Crystal & Space group & Theory & Result \\
\hline
monoclinic AuAgK2S2 & C2/m, #12 & r2SCAN with spin–orbit coupling & valence-band spin splitting Δv 0.00 meV; k-linear spin-splitting coefficient of the valence band 0.00 eV Å; spin splitting ΔCB 0.00 meV; spin-splitting strength α in the conduction band 0.00 eV Å \\
orthorhombic BaNa2Si4 & Ima2, #46 & r2SCAN with spin–orbit coupling & valence-band spin splitting Δv 0.00 meV; spin splitting ΔCB 0.00 meV; spin-splitting strength α in the conduction band 0.06 eV Å \\
monoclinic ZnNaRbS2 & C2/c, #15 & r2SCAN with spin–orbit coupling & valence-band spin splitting Δv 0.00 meV; k-linear spin-splitting coefficient of the valence band 0.00 eV Å; spin splitting ΔCB 0.00 meV; spin-splitting strength α in the conduction band 0.00 eV Å \\
C5H7N3O3 & P21/c & r2SCAN with spin–orbit coupling & valence-band spin splitting Δv 0.00 meV; k-linear spin-splitting coefficient of the valence band 0.00 eV Å; spin splitting ΔCB 0.00 meV; spin-splitting strength α in the conduction band 0.00 eV Å \\
monoclinic GaLaSe2 & C2, #5 & r2SCAN with spin–orbit coupling & valence-band spin splitting Δv 19 meV; spin splitting ΔCB 0.00 meV \\
NaAsF4 & P21/c & r2SCAN with spin–orbit coupling & valence-band spin splitting Δv 0.00 meV; k-linear spin-splitting coefficient of the valence band 0.00 eV Å; spin splitting ΔCB 0.00 meV; spin-splitting strength α in the conduction band 0.00 eV Å \\
AcGaTiO5 & C2/c & r2SCAN with spin–orbit coupling & valence-band spin splitting Δv 0.00 meV; k-linear spin-splitting coefficient of the valence band 0.00 eV Å; spin splitting ΔCB 0.00 meV; spin-splitting strength α in the conduction band 0.00 eV Å \\
tetragonal Hf2La2O5Se2 & I4/mmm, #139 & r2SCAN with spin–orbit coupling & valence-band spin splitting Δv 0.00 meV; k-linear spin-splitting coefficient of the valence band 0.00 eV Å; spin splitting ΔCB 0.00 meV; spin-splitting strength α in the conduction band 0.00 eV Å \\
layered perovskite Nb2Sr2O7 & Cmc21, #36 & r2SCAN with spin–orbit coupling & valence-band spin splitting Δv 0.00 meV; spin splitting ΔCB 0.00 meV; spin-splitting strength α in the conduction band 0.07 eV Å \\
trigonal Ag2BaS2 & P-3m1, #164 & r2SCAN with spin–orbit coupling & valence-band spin splitting Δv 0.00 meV; k-linear spin-splitting coefficient of the valence band 0.00 eV Å; spin splitting ΔCB 0.00 meV; spin-splitting strength α in the conduction band 0.00 eV Å \\
monoclinic AuCsSe3 & C2/c, #15 & r2SCAN with spin–orbit coupling & valence-band spin splitting Δv 0.00 meV; k-linear spin-splitting coefficient of the valence band 0.00 eV Å; spin splitting ΔCB 0.00 meV; spin-splitting strength α in the conduction band 0.00 eV Å \\
orthorhombic BaBiBF10 & Pnma, #62 & r2SCAN with spin–orbit coupling & valence-band spin splitting Δv 0.00 meV; k-linear spin-splitting coefficient of the valence band 0.00 eV Å; spin splitting ΔCB 0.00 meV; spin-splitting strength α in the conduction band 0.00 eV Å \\
Cs3AgCd2Br8 & P-3m1 & r2SCAN with spin–orbit coupling & valence-band spin splitting Δv 0.00 meV; k-linear spin-splitting coefficient of the valence band 0.00 eV Å; spin splitting ΔCB 0.00 meV; spin-splitting strength α in the conduction band 0.00 eV Å \\
trigonal Sn2HfBa3O9 & P-3m1, #164 & r2SCAN with spin–orbit coupling & valence-band spin splitting Δv 0.00 meV; k-linear spin-splitting coefficient of the valence band 0.00 eV Å; spin splitting ΔCB 0.00 meV; spin-splitting strength α in the conduction band 0.00 eV Å \\
monoclinic InTeO3Br & P21/c, #14 & r2SCAN with spin–orbit coupling & valence-band spin splitting Δv 0.00 meV; k-linear spin-splitting coefficient of the valence band 0.00 eV Å; spin splitting ΔCB 0.00 meV; spin-splitting strength α in the conduction band 0.00 eV Å \\
rhombohedral SnCa3I8 & R-3m, #166 & r2SCAN with spin–orbit coupling & valence-band spin splitting Δv 0.00 meV; k-linear spin-splitting coefficient of the valence band 0.00 eV Å; spin splitting ΔCB 0.00 meV; spin-splitting strength α in the conduction band 0.00 eV Å \\
Ba2HfO4 & Pbam & r2SCAN with spin–orbit coupling & valence-band spin splitting Δv 0.00 meV; k-linear spin-splitting coefficient of the valence band 0.00 eV Å; spin splitting ΔCB 0.00 meV; spin-splitting strength α in the conduction band 0.00 eV Å \\
Ca3Be6(B3O10)(BO3)2F & P63/m & r2SCAN with spin–orbit coupling & valence-band spin splitting Δv 0.00 meV; k-linear spin-splitting coefficient of the valence band 0.00 eV Å; spin splitting ΔCB 0.00 meV; spin-splitting strength α in the conduction band 0.00 eV Å \\
K2NaScAs2 & Ibam & r2SCAN with spin–orbit coupling & valence-band spin splitting Δv 0.00 meV; k-linear spin-splitting coefficient of the valence band 0.00 eV Å; spin splitting ΔCB 0.00 meV; spin-splitting strength α in the conduction band 0.00 eV Å \\
trigonal RbCsGeF6 & P312, #149 & r2SCAN with spin–orbit coupling & valence-band spin splitting Δv 0.00 meV; spin splitting ΔCB 0.00 meV \\
monoclinic ZrCuRbSe3 & P21/m, #11 & r2SCAN with spin–orbit coupling & valence-band spin splitting Δv 0.00 meV; k-linear spin-splitting coefficient of the valence band 0.00 eV Å; spin splitting ΔCB 0.00 meV; spin-splitting strength α in the conduction band 0.00 eV Å \\
monoclinic SnTiTe6 & C2/m, #12 & r2SCAN with spin–orbit coupling & valence-band spin splitting Δv 0.00 meV; k-linear spin-splitting coefficient of the valence band 0.00 eV Å; spin splitting ΔCB 0.00 meV; spin-splitting strength α in the conduction band 0.00 eV Å \\
cubic ordered Mg0.5Zn0.5InF3 & Fm-3m, #225 & r2SCAN with spin–orbit coupling & valence-band spin splitting Δv 0.00 meV; k-linear spin-splitting coefficient of the valence band 0.00 eV Å; spin splitting ΔCB 0.00 meV; spin-splitting strength α in the conduction band 0.00 eV Å \\
trigonal SnInRbF6 & P312, #149 & r2SCAN with spin–orbit coupling & valence-band spin splitting Δv 4 meV; spin splitting ΔCB 0.00 meV \\
monoclinic MgSrGe2O6 & C2/c, #15 & r2SCAN with spin–orbit coupling & valence-band spin splitting Δv 0.00 meV; k-linear spin-splitting coefficient of the valence band 0.00 eV Å; spin splitting ΔCB 0.00 meV; spin-splitting strength α in the conduction band 0.00 eV Å \\
B-type Y2O3 & - & r2SCAN with spin–orbit coupling & valence-band spin splitting Δv 0.00 meV; k-linear spin-splitting coefficient of the valence band 0.00 eV Å; spin splitting ΔCB 0.00 meV; spin-splitting strength α in the conduction band 0.00 eV Å \\
CuIn5S8 & C2 & r2SCAN with spin–orbit coupling & valence-band spin splitting Δv 0.00 meV; k-linear spin-splitting coefficient of the valence band 0.09 eV Å; spin splitting ΔCB 0.00 meV \\
tetragonal Na4SeO5 & I4, #79 & r2SCAN with spin–orbit coupling & valence-band spin splitting Δv 0.00 meV; spin splitting ΔCB 0.00 meV \\
monoclinic In2ScK3O6 & C2/m, #12 & r2SCAN with spin–orbit coupling & valence-band spin splitting Δv 0.00 meV; k-linear spin-splitting coefficient of the valence band 0.00 eV Å; spin splitting ΔCB 0.00 meV; spin-splitting strength α in the conduction band 0.00 eV Å \\
monoclinic C18H20N6O10 & C2, #5 & r2SCAN with spin–orbit coupling & valence-band spin splitting Δv 0.00 meV; spin splitting ΔCB 0.00 meV \\
monoclinic ZnH6S4O16 & P21/c, #14 & r2SCAN with spin–orbit coupling & valence-band spin splitting Δv 0.00 meV; k-linear spin-splitting coefficient of the valence band 0.00 eV Å; spin splitting ΔCB 0.00 meV; spin-splitting strength α in the conduction band 0.00 eV Å \\
K2CaCuBr5 & Cmc21 & r2SCAN with spin–orbit coupling & valence-band spin splitting Δv 19 meV; k-linear spin-splitting coefficient of the valence band 0.25 eV Å; spin splitting ΔCB 0.00 meV \\